According to DFT (r2SCAN), CrZr<sub>30</sub>TiO<sub>15</sub>N<sub>33</sub> (P1) has an energy above competing phases of 40 meV/atom and a cohesive energy of 7.03 eV/atom.
According to DFT (r2SCAN), the bismuth magnesium oxide Bi<sub>2</sub>MgO<sub>4</sub> (P4/ncc) has a density of 7.76 g/cm³, an energy above competing phases of 132 meV/atom and a cohesive energy of 4.15 eV/atom.
At the r²SCAN+rVV10 level, the (131) surface plane of thorium silicide ThSi (Cmcm) shows a surface energy of 1.52 J/m2.
According to DFT (r2SCAN), K<sub>8</sub>Ba<sub>7</sub>Nb<sub>8</sub>PoS<sub>32</sub> (P1) has a net magnetic moment of 0.00 μB/atom.
At the hybrid DFT (HSE06) level, the sodium niobium oxide Na<sub>11</sub>Nb<sub>4</sub>O<sub>16</sub> (C2/m) shows a calculated band gap of 0.29 eV.
At the r²SCAN+rVV10 level, the calcium cadmium oxide Ca<sub>3</sub>CdO<sub>4</sub> (P4/mmm) shows a formation energy of -2.80 eV/atom.
Experimentally, SiC (phase not stated) has a Young's modulus of 450 GPa (bulk form). Experimentally, SiC (α, P63mc) has a shear modulus of 197 GPa. According to DFT (r2SCAN), SiC (P42/mnm) has a shear modulus of 160 GPa and a Young's modulus of 383 GPa.
According to DFT (r2SCAN), the (01-18) surface plane of titanium vanadium carbide TiV<sub>2</sub>C<sub>2</sub> (R-3m) has a surface energy of 2.48 J/m2.
In the lab, Ta3Ge (Fe3P type, I-4) shows a density of 14.83 g/cm³ (X-ray density, X-ray powder diffraction). According to r²SCAN+rVV10, Ta3Ge (P42/n) has a density of 14.94 g/cm³, an energy above competing phases of -40 meV/atom, a cohesive energy of 7.61 eV/atom and a states at Fermi level of 0.47 per eV per atom.
According to DFT (r2SCAN), the europium iridium boride EuIr<sub>4</sub>B<sub>4</sub> (P4<sub>2</sub>/n) (remark: the magnetic order is undecided) has a largest atomic moment of 6.62 μB, a magnetisation of 0.00 T, a size of the spin polarisation at Fermi level of 0.00 % and a lead of parallel spins over the best other order of -2 meV per magnetic atom.
According to hybrid DFT (HSE06), K2LuHfO3N (Pmn21) has a calculated band gap of 4.32 eV.
According to DFT (r2SCAN), AcSnGe (Cmcm) has a net magnetic moment of 0.00 μB/atom.
At the r²SCAN+rVV10 level, GdCd7Zn8GeTe7Se8 (R3m) (remark: the magnetic order is undecided) shows a largest atomic moment of 7.14 μB, a magnetisation of 0.10 T and a lead of parallel spins over the best other order of -1 meV per magnetic atom.
At the DFT (r2SCAN) level, Sr3La2Pb3 (P63/mcm) shows a calculated band gap of 0.00 eV.
According to r²SCAN+rVV10, the (0001) surface of Ac3Ge2C12 (P-3m1) has a work function of 3.62 eV.
At the r²SCAN+rVV10 level, Sn2Ta2O7 (P1) shows a bulk modulus of 79 GPa.
At the the study of a defect (r²SCAN+rVV10, against HSE06's band edges) level, Al on Sn's site in ZnGaSnSb3 (Imm2) shows a defect's formation energy in mid-gap, under the growth that favours it of -0.20 eV.
At the DFT (r2SCAN) level, Cs<sub>2</sub>KB<sub>6</sub>O<sub>10</sub>Br (Cm) shows a formation energy of -2.51 eV/atom.
At the r²SCAN+rVV10 level, the Li-Nb-Ir-Al compound LiNbIrAl (F-43m) shows a bulk modulus of 184 GPa.
At the r²SCAN+rVV10 level, the lithium mercury indium telluride LiHg<sub>2</sub>InTe<sub>4</sub> (I-4) shows a volume of 33.5 Å³/atom.
At the hybrid DFT (HSE06) level, Ga2TiS4 (P3m1) shows a net magnetic moment of 0.00 μB/atom.
At the DFT (r2SCAN) level, the copper cadmium oxide Cu<sub>2</sub>CdO<sub>4</sub> (P2/c) shows a net magnetic moment of 0.00 μB/atom.
According to band alignment (HSE06, as a correction to r²SCAN), the (010) surface plane of ordered GdGa<sub>0.5</sub>Al<sub>0.5</sub>O<sub>3</sub> (P2<sub>1</sub>/c) (against: GaN) has a barrier for electrons from GaN by HSE06 of 2.30 eV, a barrier for holes from GaN by HSE06 of 1.32 eV and a limiting barrier from GaN by HSE06 at the most stable face of 1.32 eV.
At the DFT (r2SCAN) level, Th<sub>2</sub>Ge<sub>2</sub>SiTe (Cmm2) shows a formation energy of -0.89 eV/atom.